hexagonal HfSiTi in P6_3/mmc, #194 was studied in PBE (remark: without LO-TO splitting), where its top optical phonon equals 337 cm-1.